Calculated properties

| compound | space group | system | theory | remark | result |
|---|---|---|---|---|---|
| Nb5Sb4 | I4/m | relaxed using the r2SCAN functional | LAK | - | resistivity–mean free path product for transport along a, constant-λ approximation 28.8 ×10⁻¹⁶ Ω m²; ρ₀λ product along c (constant mean free path approximation) 20.7 ×10⁻¹⁶ Ω m²; ρλ product (constant mean free path, from the direction-averaged conductivity) 25.5 ×10⁻¹⁶ Ω m² |
| gas-phase reaction SiPh(OMe)3 → Si(OMe)3 + Ph | - | - | ωB97M-V//PBE0-D3(BJ) in PySCF | not checked against measurements | BDE at 298 K 457.8 kJ mol⁻¹ |
| ZnGaInO4 | P2/m | complex formed by a F substitutional on O and interstitial F, cation-ordered cell, minimum-energy defect configuration for every charge state | HSE | the supercell may bias an open shell's anisotropy; not checked against measurements | P_min (q = +1, EF at VBM), lowest principal value of the elastic dipole tensor Pij (P > 0 for expansion) 12.2 eV; middle of the three eigenvalues of the elastic dipole P, charge state q = +1, Fermi level pinned at the VBM, P > 0 for expansion 14.4 eV; largest elastic dipole eigenvalue at charge +1, Fermi energy at the valence-band maximum (positive if the lattice expands) 17.4 eV |
| the gas-phase reaction Fe(CO)4(py) → Fe(CO)3(py) + CO | - | py: pyridine | ωB97M(2)//PBE0-D3(BJ) | this method missed its lab check; far from the other functionals; a ground state's spin is unsure | BDE at 298 K 216.0 kJ mol⁻¹ |